With r²SCAN+rVV10, we obtain for FeCH3PO3·H2O (P21) a C11 of 84.1 GPa, a C12 of 21.2 GPa, a C13 of 7.3 GPa, a C22 of 70.3 GPa, a C23 of 7.1 GPa and a C33 of 25.0 GPa.

With r2SCAN, we obtain for Au3Hf (Pmmn) a C11 of 268 GPa, a C12 of 119 GPa, a C13 of 114 GPa, a C22 of 213 GPa, a C23 of 150 GPa and a C33 of 272 GPa.

Calculations on CuCaGe2O6 (C2/c) with r2SCAN (remark: elastically unstable) yield a C44 of 44.3 GPa, a C55 of 41.1 GPa, a C66 of -3.2 GPa, a C15 of 25.1 GPa, a C25 of 2.1 GPa and a C35 of 13.9 GPa.

With r2SCAN, we obtain for Zn4AuRh3 (Pmmm) a C44 of 58.8 GPa, a C55 of 99.3 GPa and a C66 of 102 GPa.

With r2SCAN, we obtain for BaMg5Si3 (Cmcm) a C44 of 32.8 GPa, a C55 of 52.7 GPa and a C66 of 18.9 GPa.

Calculations on FeZnF5 (P-1) with r²SCAN+U yield a C11 of 109 GPa, a C12 of 57.7 GPa, a C13 of 45.2 GPa, a C22 of 81.5 GPa, a C23 of 45.9 GPa and a C33 of 128 GPa.

With r²SCAN+rVV10, we obtain for PtOF2 (Pca21) (remark: elastically unstable) a C11 of 194 GPa, a C12 of 31.8 GPa, a C13 of 90.9 GPa, a C22 of 86.0 GPa, a C23 of 29.6 GPa and a C33 of 187 GPa.

With r²SCAN+rVV10, we obtain for C3H2N2O3 (P21/c) a C46 of 0.2 GPa.